Q: What does PBEsol ΔSCF on r2SCAN+rVV10 geometries give for a surface Hf atom (bonded to 4 O, and to N of the adsorbate; 1.0 Å below the adsorbate-free surface's top heavy atom) beside reacted SiH(NMe2)3 (split into C4H13N2Si (on Hf and O) and C2H6N (on Hf)) on clean monoclinic HfO₂(001) surface (coverage 0.95 per nm²) (remark: its lab check passed, but had no case like this; the surface is metastable, as it has a lower form; its calibration, in a metal, may not carry over; other products may be lower; less sure for a transition metal in a compound)?
A: The BE(Hf 4f7/2) relative to E_vac of the surface prior to adsorption (single-line experimental calibration) is 21.54 eV.

Q: What does r2SCAN+rVV10 give for the band of the bend of OH bonded to Hf and Si (one mode per cell) at the reacting site after the step O-HfI3* + H → O-HfI2* + HI (earlier: HfI4 binds at O-H and loses I as HI) on (101)-oriented alpha-cristobalite SiO₂ with 4.9 Q3 Si-OH surface sites per nm² (1.6 nm² cell) (remark: not checked against measurements; the product may have lower forms)?
A: The infrared band strength per cell for out-of-plane polarisation is 110 km/mol.

Q: What does DD-r2SCAN give for the Sn-vacancy pair (Sn_Ga–V_Ga) in monoclinic ZnGaInO₄ (P2/m) (with its cations ordered, net spin 1 μB at charge +1 and 2 μB at charge 0, in a metastable form at charge +1) (remark: may be a broken-symmetry spin state; one charge is never the lowest (negative U); the spin is unsure; from an extrapolated curve; such barriers missed their lab check, and real ones can be far lower)?
A: The E_b,p (classical, CC diagram, q = 0 before capture) is 0.01 eV.

Q: What does PW6B95-D3(BJ) on a saddle from the learned potential OrbMol-v2 give for the gas-phase oxidative addition Ir(EtCp)(CO) + CH4 → IrH(EtCp)(CH3)(CO) (remark: not checked against measurements; DFT didn't confirm this saddle; strong spin-orbit coupling is left out)?
A: The electronic energy of the transition state for step 2 of 2 on the singlet pathway relative to the separated reactants is -60.1 kJ mol⁻¹.

Task: estimate the PBEsol on HSE06 geometries result for the Mg-Zn pair (Mg_Ga–Zn_Ga) in beta-Ga₂O₃ (C2/m) (charge -1, spin 1/2, on the Ga site with 4 O at a mean 1.84 Å and the Ga site with 6 O at a mean 2.00 Å, about C1 symmetry, nucleus: Ga with 4 O at 1.83 to 1.87 Å, 3.36 Å from the atom with the most spin).
Answer: ⁶⁹Ga quadrupolar coupling constant C_Q -17.4 MHz and Voronoi spin population of the atom -0.001 electrons

Task: estimate the r2SCAN+rVV10 result for Hf₀.₅Zr₀.₅O₂ in the tetragonal P42/nmc phase with 3.12% aluminum and 3.12% phosphorus substitution on the cation sublattice (stress-free, one quasi-random Hf15Zr15AlPO64 cell) (remark: the tetragonal cell is distorted, and is tetragonal only on average).
Answer: effective coordination number of aluminum 4.8, mean bond length at Al sites 1.893 Å, effective coordination number of hafnium 6.4, mean bond length at Hf sites 2.122 Å, effective coordination number of zirconium 6.6 and mean bond length at Zr sites 2.141 Å

Task: estimate the r2SCAN+rVV10 result for the reaction In-O + HBr → In-Br + H-O of one molecule with one In-O bond in amorphous In₂O₃ network (at one 2.24 Å bond picked as typical, with the attacked In bonded to 6 O, and the leaving O to 4 In at angles of 90°, 110° and 167° to the bond) (remark: a learned potential made the glass).
Answer: calculated E_g(Γ) before the molecule arrives 1.13 eV

Task: estimate the HSE result for the Hf-H pair (Hf_Al–Hᵢ) in wurtzite AlN (P6₃mc) (in its lowest form at each charge) (remark: not checked against measurements).
Answer: relaxation volume for q = -1, E_F at the VBM 13.2 Å³, relaxation volume (charge state -1, electron reservoir at the CBM) 6.2 Å³, rate of change of the formation energy with equibiaxial tensile strain in (001), charge -1, Fermi level at the top of the valence band -319 meV/%, lowest slope of formation energy vs. tensile strain among defect orientations, uniaxial stress along [100], charge -1, Fermi level at the valence band maximum -121 meV/% and formation energy change per unit tensile strain under [100] uniaxial stress, highest value over orientations, q = -1, E_F at the valence band maximum -107 meV/%

Task: estimate the HSE06-D3(BJ) on r2SCAN+rVV10 geometries result for a ZrS₂-supported PtSSe layer (Se-Pt-S bottom to top) in AbC CbA registry (sites lettered from the bottom, anions in capitals, strained to a common lattice) (remark: not checked against measurements; sensitive to the layer spacing, which this method didn't relax).
Answer: total energy relative to the AbC AcB stacking 126.23 meV per unit cell

Task: estimate the r2SCAN-D4//ωB97X-D3(BJ) result for the gas-phase dissociative electron attachment e⁻ + PtHMe(cod) → PtHMe⁻ + cod (cod: 1,5-cyclooctadiene) (remark: not checked against measurements).
Answer: thermochemical threshold at 0 K 1.84 eV

Task: estimate the r²SCAN result for an O atom (bonded to 4 In at 2.03 to 2.28 Å) in amorphous In-Zn oxide (In:Zn = 5:1) (defect-free, quenched sample 5) (remark: such values missed their lab check; a learned potential made the glass).
Answer: C_Q(¹⁷O) -3.43 MHz and η_Q 0.80

Task: estimate the r²SCAN result for the La-H pair (La_Zr–Hᵢ) in ordered Hf₀.₅Zr₀.₅O₂ (Pc) (polar orthorhombic phase, Hf and Zr in alternate (001) planes, charge -2).
Answer: avg. Bader charge (2 O sites, 3.1 Å from defect center) -1.35 e, avg. Bader charge (3 O sites, 3.3 Å from defect center) -1.33 e, QTAIM charge of a single O atom 3.4 Å away from the defect centre -1.35 e, QTAIM charge of a single O atom 3.5 Å away from the defect centre -1.35 e, QTAIM charge of a single O atom 4.3 Å away from the defect centre -1.31 e and QTAIM charge of a single O atom 5.0 Å away from the defect centre -1.33 e